Calculated properties

[r2SCAN+rVV10] unpassivated germanium (100) in the p(2×2) tilted-dimer structure, N atom (in C8H24N4Ta; bonded to 2 C and Ta, and to Ge of the surface) of the adsorbed product of the step Ta(NMe2)5 → Ta(NMe2)4* + NMe2*, areal coverage of 0.78 per square nanometer (remark: the product may have lower forms): shortest N-C bond distance = 1.47 Å, longest N–C bond length = 1.48 Å, interatomic distance between bonded N and Ta atoms = 2.14 Å, adsorbate–surface N–Ge bond length = 2.11 Å, height h above the top non-H atom of the adsorbate-free slab = 1.3 Å